Simulation summary

C (Fd-3m), Ba on C's site, charge +2, 2 unpaired electrons, no free-carrier scattering, 1e20 defects/cm³ by r2SCAN + T-matrix and Boltzmann transport (remark: this method missed its lab check on dopants that give free carriers; leaves out scattering by the defect's spin or reorientation) => phonon thermal conductivity at 200 K 476 W/m-K, phonon thermal conductivity at 400 K 373 W/m-K, phonon thermal conductivity at 600 K 344 W/m-K
ZnInGaO4 (R3m), Ir on Zn's site, ordered model, charge +3, no free-carrier scattering, 1e20 defects/cm³, averaged over directions by PBEsol (partly with r2SCAN force constants) + T-matrix and Boltzmann transport (remark: the same calculation in r2SCAN missed its lab check on dopants that give free carriers; the defect's scattering is probably a little low; the real, disordered material conducts heat much less well) => phonon thermal conductivity at 200 K 23.5 W/m-K, phonon thermal conductivity at 400 K 11.7 W/m-K, phonon thermal conductivity at 600 K 8.00 W/m-K
3C-SiC (F-43m), Cu on C's site, neutral, 3 unpaired electrons, 1e20 defects/cm³ by HSE06 (partly with r2SCAN force constants) + T-matrix and Boltzmann transport (remark: the same calculation in r2SCAN missed its lab check; leaves out scattering by the defect's spin or reorientation; may not be converged in the phonon mesh; from a small supercell, whose images affect the defect strongly) => phonon thermal conductivity at 200 K 289 W/m-K, phonon thermal conductivity at 400 K 172 W/m-K, phonon thermal conductivity at 600 K 126 W/m-K
MgO (Fm3̄m, no. 225), Cu replacing Mg (Cu_{Mg}), neutral, 1 unpaired electron, 1e20 defects/cm³ by r2SCAN + T-matrix and Boltzmann transport (remark: this method missed its lab check; leaves out scattering by the defect's spin or reorientation) => phonon thermal conductivity at 200 K 61.9 W/m-K, phonon thermal conductivity at 400 K 32.5 W/m-K, phonon thermal conductivity at 600 K 21.3 W/m-K